A neutral Pb-on-Se antisite in Pb2SSe (space group R-3m) (28-atom cell, from the pure elements) was studied in PBEsol (remark: doubtful), where its formation energy equals 2.62 eV.

Al_{In}^{×} in monoclinic indium gallium aluminum phosphide InGaAl2P4 (space group Pm) (32-atom cell, from the pure elements) was studied in PBEsol, where its formation energy equals -0.84 eV.

Within PBE, O_{i}^{×} in tetragonal vanadium hydride V2H (space group I4_1/amd) (24-atom cell, V-rich) (remark: doubtful: it includes the strain energy of another functional's geometry) is found to have a formation energy of -2.44 eV.

V_{Ge}^{×} (site 2 of 2) in monoclinic HfGe2SiO8 (space group P2) (24-atom cell, from the pure elements) was studied in LDA (remark: doubtful: it includes the strain energy of another functional's geometry), where its formation energy equals 11.42 eV.